First-principles data

compound  symmetry  theory  heat of formation [eV/atom]  experiment
CaB6  Pm-3m  rVV10  -0.43  formation enthalpy = -28.6 kcal/mol (298 K)